First-principles data

| formula | space group | case | theory | remark | result |
|---|---|---|---|---|---|
| the reactant complex of the gas-phase insertion WBr5 + SiH2 → W(SiH2Br)Br4 | - | doublet | ωB97X-D3(BJ) | - | ΔS(298 K, 1 bar) relative to separated reactants -159.6 J/(mol K); r(W–H) for the extra bond linking the two reactants 1.86 Å; W–H Mayer BO (additional inter-reactant bond) 0.43; net charge of the first reactant fragment from Hirshfeld population analysis 0.04 e; net unpaired spin population on the atoms from the first reactant 1.01 |
| cubic diamond (C) | - | substitutional indium dopant, lowest-energy configuration for each charge state | HSE | - | relaxation volume in charge state 0 15.9 Å^3; formation energy sensitivity to equibiaxial tensile strain in the (001) plane for the defect with charge 0, ∂E_form/∂ε -823 meV/%; lowest slope of formation energy vs. tensile strain among defect orientations, uniaxial stress along [110], charge 0 -447 meV/%; strain sensitivity of the defect formation energy under [110] uniaxial tensile stress, signed maximum over orientations (q = 0) -368 meV/% |
| Si | Fd-3m, No. 227 | Hf substituting for Si at an extrinsic stacking fault (ESF) on (111), charge state 0 | r2SCAN (VASP) | not checked against measurements; a lower structure may be missing | segregation energy at the site closest to the fault plane (negative = bound) -0.426 eV; Δγ per 1% of sites (dilute random solution estimate) -19.9 mJ/m² |
| clean RuAl(110) slab | - | P atom (bonded to 3 H, and to Ru of the surface) of intact adsorbed PH3, surface coverage 1.00 nm⁻² | r2SCAN+rVV10 | at best metastable, as a reacted form is lower | bond distance R(P–H) 1.42 Å; distance from adsorbate P to the bonded surface Ru atom 2.28 Å; vertical distance above the highest heavy atom of the adsorbate-free surface 2.4 Å |
| fluorinated m-ZrO2(-111) with 18.0 F/nm² | - | reaction Zr* + 4 F* + 3 HCOOH(g) → Zr vacancy + ZrF(HCOO)3(g) + 3 HF(g) at a top Zr atom (originally bonded to already come out onto the surface, 6.4 Å from its site, and has 6 F), on a reconstructed surface, cell area 1.33 nm² | RPBE//r2SCAN+rVV10 | r2SCAN+rVV10 missed its lab check on which materials etch; the surface has many rebuilt forms, and lower ones may exist; the surface is metastable, as it has a lower form | overall reaction energy per removed atom 2.20 eV |
| wurtzite Ga0.75Sc0.25N containing 16.7 at.% indium relative to total cations | - | zero stress, one Ga28Sc12In8N48 special quasirandom structure (SQS), single-domain | r2SCAN+rVV10 | not checked against measurements | second-order elastic constant C11 278 GPa; second-order elastic constant C12 136 GPa; second-order elastic constant C13 118 GPa; second-order elastic constant C33 248 GPa; second-order elastic constant C44 72 GPa |
| the reaction cyclo[CH(O)CHCHCHCH]* → CHCHCHCHCHO* on Ir(111) | - | - | optB88-vdW//rev-vdW-DF2 | not checked against measurements | energy change of the surface reaction, each species adsorbed on its own -0.09 eV |
| amorphous InGaZnO4 with a low mass density of 4.75 g cm⁻³ | - | In atom (with a share of the trapped electrons; neighbours O at 2.15 and 2.28 Å; nearest metal In at 3.42 Å; 3.87 Å from the defect) at an O vacancy holding one H (charge -1; as H on metal; the missing O was bonded to 1 Ga and 2 Zn; nearest metals Ga at 1.8 Å, Zn at 2.3 Å, Zn at 2.7 Å, In at 3.1 Å and Ga at 3.8 Å) | HSE06 ΔSCF on r2SCAN geometries | not checked against measurements; a learned potential made the glass; metals trap two of the electrons, and in HSE06 such forms are almost never as stable as charge +1; without the cell's charged background, about 0.2 eV higher per unit of positive charge | ΔBE(In 3d) relative to the In mean in the defect-free film -0.33 eV |
| gas-phase ion-pair formation e⁻ + Ni(CO)2(SMe2) → Ni(CO)2⁻ + Me2S⁺ + e⁻ | - | - | PBE0-D3(BJ)//ωB97X-D3(BJ) | not checked against measurements; the double hybrid and the other functionals disagree | minimum energy thermochemically required for the reaction at 0 K 8.94 eV |
| reaction Co(CO)* → Co* + CO* on Si-terminated CoSi2(111) precovered with 16.1 Si per nm² | - | surface cell area 1.12 nm² | harmonic transition-state theory on optB88-vdW//rev-vdW-DF2 | the same calculation in rev-vdW-DF2 missed its lab check on clean surfaces' barriers; the saddle has no imaginary mode on a rigid slab | log10 k_fwd (s⁻¹) at 200 °C -6.4; log10 k_fwd (s⁻¹) at 300 °C -3.1; log10 k_fwd (s⁻¹) at 400 °C -0.7; log10 of the site-normalized backward rate constant in s⁻¹ at unit coverages, 300 °C 12.5 |
| tetragonal (P42/nmc) ZrO2 with Ga on 6.25% of the cation sites and Nb on 6.25% of the cation sites | - | stress-free, one quasi-random Zr28Ga2Nb2O64 cell | GGA-PBEsol | not checked against measurements | calculated band gap (counting any defect levels) 3.23 eV |
| bare W(110) | - | reaction [S]* + MoCp2H2 → H* + [S]MoH(C5H5)2* (MoCp2H2 = bis(cyclopentadienyl)dihydridomolybdenum) at a full inhibitor layer of butanethiol (bound by BuSH → C4H9* + S* + ½ H2; 2.7 per nm²), 1.48 nm² cell | rev-vdW-DF2//r2SCAN+rVV10 | not checked against measurements; a spectator ligand has slipped on or left its metal | apparent barrier (transition state vs. separated reactants) 2.21 eV; E_TS − E_IS, with the adsorbed state as initial state (IS) 2.85 eV |
| As-doped 4H-SiC (P6₃mc, 1.56% of Si sites substituted, 7.6×10²⁰ cm⁻³) | - | ordered array of neutral impurities on quasi-cubic (k) sites, 4 nearest-neighbor C, pure host's r2SCAN lattice, local symmetry 3m, spin-orbit coupling neglected | HSE06 on r2SCAN geometries | this method missed its lab check; another form is close in energy, and other methods may prefer it | c-axis optical effective mass of the undoped host at the same electron density in the rigid-band approximation 0.559 mₑ; free-carrier optical mass for light polarized perpendicular to c (rigid-band host, equal electron concentration) 0.364 mₑ |
| OH adlayer on the Co/Si-terminated CoSi(100) surface | - | surface cell area 1.17 nm² | rev-vdW-DF2 | not checked against measurements | E_f per adsorbate at 0.9 nm⁻² (average, referenced to H2O(g) and H2(g)) -0.85 eV; E_f per adsorbate at 3.4 nm⁻² (average, referenced to H2O(g) and H2(g)) -0.84 eV; E_f per adsorbate at 5.1 nm⁻² (average, referenced to H2O(g) and H2(g)) -0.80 eV |
| gas-phase reaction [IrCl(CO)2]2 → 2 IrCl(CO)2 | - | - | ωB97M-V//PBE0-D3(BJ) | not checked against measurements | enthalpy of dissociation at 298 K 236.0 kJ mol⁻¹; Gibbs free energy of reaction at 298 K and 1 bar 176 kJ mol⁻¹; Gibbs free energy of reaction at 500 K and 1 bar 133 kJ mol⁻¹; Gibbs free energy of reaction at 700 K and 1 bar 91 kJ mol⁻¹ |
| amorphous In-Ga-Zn oxide (In:Ga:Zn = 2:1:1) | - | In atom (bonded to 4 O; 3.79 Å from the defect) at an O vacancy (charge +2; the missing O was bonded to 2 In, 1 Ga and 1 Zn; nearest metals Zn at 2.2 Å, Ga at 2.4 Å, In at 2.4 Å, In at 2.6 Å and Zn at 3.5 Å) | LAK on r2SCAN geometries | such values missed their lab check, which had only other elements; a learned potential made the glass | ¹¹⁵In nuclear quadrupole coupling constant (C_Q) -254 MHz |
| clean Cu(100) | - | ordered monolayer of the thiol C18H38S (R-SH → RS* + ½ H2, R = octadecyl), coverage 5.26 molecules nm⁻², 2 per surface cell | BEEF-vdW on rev-vdW-DF2 geometries | not checked against measurements | work function of the surface without the monolayer 4.74 eV |
| glassy In2O3 | - | In atom (bonded to 5 O at 2.08 to 2.31 Å), pristine, quenched model 3 | LAK on r2SCAN geometries | such values missed their lab check, which had only other elements; a learned potential made the glass | ¹¹⁵In nuclear quadrupole coupling constant (C_Q) -225 MHz |
| reaction NiCp(NO)* → Ni(cyclo[CCHCHCHCH])(NO)* + H* on Si-terminated NiSi2(111) | - | - | harmonic transition-state theory on RPBE//rev-vdW-DF2 | the barrier may be too low, as DFT didn't follow the whole path | log10 k_fwd (s⁻¹) at 200 °C -0.6; log10 k_fwd (s⁻¹) at 300 °C 1.7; log10 k_fwd (s⁻¹) at 400 °C 3.4; log10 of the site-normalized backward rate constant in s⁻¹ at unit coverages, 300 °C 0.4; reactive sticking coefficient at 300 °C (log10) -14.2 |
| α-Al2O3 | R-3c | Ni on Al's site, charge -1, 2 unpaired electrons | r²SCAN | - | distance of the nickel atom from its nominal lattice position 0.02 Å |
| dissociative electron attachment to gas-phase RuF(NH2) forming NH2⁻ and RuF | - | - | r2SCAN-D4//ωB97X-D3(BJ) | not checked against measurements | minimum energy thermochemically required for the reaction at 0 K 2.94 eV |
| near-interface Ge dangling bond backed by three Ge, GeO2 on Ge(001) | - | 1.5 Å into the Ge from interface 2, total charge 0, reaction: Ge-H → bare Ge + H in a nearby bond | HISS + transition-state theory with a kT/h prefactor | one path at one site in one model; may include a change elsewhere in the stack; more than one step, with one saddle converged; not checked against measurements | log10 k_f (k_f in s⁻¹, ZPE-corrected) at 125 °C -12.5; log10 k_f (k_f in s⁻¹, ZPE-corrected) at 400 °C -1.9 |
| SiFCH3(a) → CH3(a) + SiF(a), NiSi(111), Ni/Si termination | - | - | rev-vdW-DF2 | this method missed its lab check | forward activation barrier from the adsorbed reactant 0.94 eV |
| single gas-phase pair of neutral Co and Sr atoms | - | lowest potential curve found, separated-atom asymptote set to zero | scalar-relativistic Hartree-Fock | not checked against measurements | two-body interaction energy at 1.2 Å separation 45.57 eV; two-body interaction energy at 1.3 Å separation 31.01 eV; two-body interaction energy at 1.4 Å separation 22.08 eV; two-body interaction energy at 1.5 Å separation 16.00 eV; two-body interaction energy at 1.6 Å separation 12.06 eV; two-body interaction energy at 1.8 Å separation 7.483 eV |
| gaseous GaH(NMe2) | - | name: (dimethylamido)hydridogallium | binary-encounter-Bethe (BEB) theory on Hartree-Fock orbitals with an ωB97M-V threshold | not checked against measurements | total ionization cross section at an incident electron energy of 50 eV 10.7 Å²; total ionization cross section at an incident electron energy of 70 eV 11.2 Å²; total ionization cross section at an incident electron energy of 100 eV 10.9 Å²; total ionization cross section at an incident electron energy of 200 eV 8.79 Å²; total ionization cross section at an incident electron energy of 500 eV 5.34 Å²; total ionization cross section at an incident electron energy of 1000 eV 3.32 Å² |
| β-Si3N4 | P63/m, No. 176 | gold substitutional on silicon, net magnetization 2 μB (q = +1), 1 μB (q = 0) | HSE | the spin is unsure; such values missed their lab check | PL band width W(0 K) for electron capture by the +1 state 0.53 eV |
| *N(CH3)2 → *CH3NCH2 + *H over Rh(111) | - | - | RPBE//rev-vdW-DF2 | not checked against measurements | energy change of the surface reaction, each species adsorbed on its own -0.22 eV |
| Ru(0001)-supported W5 cluster | - | unreacted with the surface | GGA-PBEsol | the same calculation in r2SCAN+rVV10 missed its lab check | energy of the heaped or upright form less the flat-lying form 0.94 eV |
| BCl3 on the bare GaN(10-10) surface | - | molecular adsorption, coverage 1.01 nm⁻² | HSE06-D3//r2SCAN+rVV10 | not checked against measurements; at best metastable, as a reacted form is lower in r2SCAN+rVV10 | E_ads (negative for stable adsorption) -0.73 eV |
| (110) face of molybdenum with a half monolayer of atomic oxygen adsorbed in threefold hollow positions (2×1 periodicity) | - | reaction H2 → H* + H* (on the surface's metal atoms), 1.12 nm² supercell | RPBE//r2SCAN+rVV10 | r2SCAN+rVV10 missed its lab check on barriers | E_TS − E_IS, with the adsorbed state as initial state (IS) 0.05 eV; apparent barrier (transition state vs. separated reactants) 0.27 eV |
| single gas-phase pair of neutral K and Tl atoms | - | lowest potential curve found, separated-atom asymptote set to zero | scalar-relativistic ωB97M-V | not checked against measurements | two-body interaction energy at 0.3 Å separation 8847.8 eV; two-body interaction energy at 0.35 Å separation 5963.7 eV; two-body interaction energy at 0.4 Å separation 4130.3 eV; two-body interaction energy at 0.45 Å separation 2933.3 eV; two-body interaction energy at 0.5 Å separation 2140.4 eV; two-body interaction energy at 0.6 Å separation 1219.9 eV |
| gaseous SnH3(NMe2) | - | name: (dimethylamido)trihydridotin | ωB97X-D3(BJ) | - | largest ∠H–Sn–N 111 ° |